Within isotropic Eliashberg theory in PBEsol, NaTl3 (Pm-3m) is found to have an isotropic Eliashberg T_c of 4.7 K.
Within isotropic Eliashberg theory in PBEsol, cubic LiRu₂Si (#225) is found to have an isotropic Eliashberg T_c of 4.4 K.
Within isotropic Eliashberg theory in PBEsol, tetragonal BaPtSn₃ (#107) is found to have an isotropic Eliashberg T_c of 0.0 K.
Within isotropic Eliashberg theory in PBEsol, CoBe4Si (F-43m) is found to have an isotropic Eliashberg T_c of 0.7 K.
cubic PaAl₃ (#221) was studied in isotropic Eliashberg theory in PBEsol, where its isotropic Eliashberg T_c equals 0.0 K.